Computed values

Crystal & Space group & System & Functional & Heat of formation [eV/atom] & lab value \\
\hline
rhombohedral KZn₄P₃ & No. 166 & - & DFT-r2SCAN & -0.41 & - \\
trigonal NaHSe & No. 151 & - & DFT-r2SCAN & -0.70 & NaHSe (phase not stated): formation enthalpy = -27.8 kcal/mol, or -0.402 eV/atom (298 K) \\
monoclinic FeCr(BO₃)₂ & No. 14 & - & r2SCAN+rVV10 & -2.37 & - \\
tetragonal ThTe₂ & No. 141 & - & r2SCAN+rVV10 & -1.26 & - \\
rhombohedral Cr₄Fe₅Ge₂ & No. 166 & - & DFT-PBEsol & 0.00 & - \\
half-Heusler MgAgAs & - & - & HSEsol & -0.28 & - \\
BaSrRh4Ge4 & P4/mmm & no spin & DFT-r2SCAN & -0.83 & - \\
orthorhombic LiRhTiO₄ & No. 74 & - & DFT-r2SCAN & -2.27 & - \\